1. parallel bilayer of InSe in AbbA AbbA stacking, +1% in-plane biaxial strain, sites labeled bottom to top, uppercase for anions and lowercase for cations: rev-vdW-DF2 (remark: not checked against measurements; sensitive to the choice of valence shells) energy referenced to the AbbA BccB configuration 94.48 meV per unit cell, van der Waals gap (distance between facing atomic planes) 3.771 angstrom
2. a-InGaZnO (In:Ga:Zn = 3:1:2), O atom (bonded to 2 In, 1 Ga and 1 Zn at 1.93 to 2.47 Å), no defects, quench #4: LAK on r2SCAN geometries (remark: such values missed their lab check; a learned potential made the glass) C_Q(¹⁷O) 1.70 MHz
3. TiI4 on the (0001) face of low-quartz SiO2 bearing 9.7 geminal silanol groups per nm², non-dissociative adsorption, θ = 0.70 nm⁻²: r2SCAN+rVV10 shortest Ti-O bond length between adsorbate and surface 2.35 angstrom, O-H(surf)···I hydrogen bond length (shortest, H···I) 2.75 angstrom, largest I-Ti bond length change upon adsorption 0.064 angstrom
4. gas-phase electron-impact dissociative ionization SiCl2I2 + e⁻ → I⁺ + SiCl2I + 2e⁻: ωB97M-V//ωB97X-D3(BJ) (remark: not checked against measurements) E_th (thermochemical, 0 K) 13.29 eV
5. bare monoclinic HfO2(-111), one impact of a neutral 50 eV Ar atom, incident along the normal, aimed at a point 0.1 Å from the highest atom, which is O, on a line that passes 0.10 Å from O at the top and 1.82 Å from Hf 0.9 Å below the top, slab at 0 K: r2SCAN molecular dynamics (remark: one trajectory, not a mean) final kinetic energy E_k of the atoms left behind after a 302 fs simulation 16.12 eV, ΔE_pot at end of run (302 fs) 19.19 eV, energy dissipated by the damping representing the surrounding solid by the end of the 302 fs run 13.84 eV
6. gaseous RuOBr⁻, quintet, anion of: bromooxoruthenium: PBE0-D3(BJ)//ωB97X-D3(BJ) (remark: the singlet is spin-contaminated, so the true gap may differ much) singlet energy relative to the quintet (without ZPE) 0.56 eV
7. transition state for gas-phase oxidative addition of HCl to Ir(CH2CHCH2)(CO)2 to give IrH(CH2CHCH2)Cl(CO)2, singlet-state reaction: ωB97X-D3(BJ) imaginary frequency magnitude 612 cm⁻¹, sum of Hirshfeld atomic charges Σq over the fragment from reactant 1 0.15 e
8. a-MoO3 with 4.1 OH/nm² (Mo native oxide model), reaction O-H* + MoO2Cl2 → O-MoO2Cl* + HCl at a full inhibitor layer of butylphosphonic acid (bound by BuPO3H2 + OH* → PC4H10O3* + H2O; 3.4 per nm²), less one molecule per cell,, A = 1.46 nm², P = 10 Pa: transition-state theory on optB88-vdW//r2SCAN+rVV10 (remark: not checked against measurements; from a constrained structure, not a true saddle; one patch of a glass that a learned potential made; the products lie above the transition state; the reference layer relaxed to a lower form; with estimated vibrations) log10(net TOF / s⁻¹) at 250 °C, without competing reactions 1.0, log10(net TOF / s⁻¹) at 400 °C, without competing reactions 0.5, log10(net TOF / s⁻¹) at 550 °C, without competing reactions 0.3
9. gas-phase dissociative electron attachment e⁻ + Mo(NtBu)Br2 → MoBr2⁻ + NtBu: B2GP-PLYP-D3(BJ)//ωB97X-D3(BJ) (remark: not checked against measurements) E_th (thermochemical, 0 K) 2.76 eV
10. a-InGaZnO (In:Ga:Zn = 1:3:6), O atom (bonded to 1 In and 3 Zn at 1.93 to 2.21 Å), no defects, quench #3: HSE06 on r2SCAN geometries (remark: such values missed their lab check; a learned potential made the glass) C_Q(¹⁷O) 2.36 MHz
11. the aqueous cleavage of the Ti-O bond of Ti(OH)3-OTi(OH)3 (a cluster model of TiO2) by water, 3 further explicit waters, in pure water, hydrolysis: r2SCAN-D4/SMD//B3LYP-D4 (remark: this method missed its lab check; includes the metal's uptake of water; the metal may hold too few waters; forms with a further bridge, which can be much lower, were left out) free energy of the pre-reaction complex with respect to the isolated reactants at 25 °C -6.4 kJ mol⁻¹, free energy barrier to Ti–O bond breaking measured from the isolated reactants at 25 °C 39.0 kJ mol⁻¹, product-complex free energy at 25 °C, referenced to the free reactants 25.4 kJ mol⁻¹
12. monoclinic arsenic selenide (#12), point defect P(Se), 4i site, CN = 3 (As), mean d = 2.64 Å: HSE06 shortest P–Se separation, defect charge +1 2.29 angstrom, P displacement from the ideal lattice site, charge state +1 0.83 angstrom, shortest P–As separation, defect charge -1 2.37 angstrom, P displacement from the ideal lattice site, charge state -1 0.18 angstrom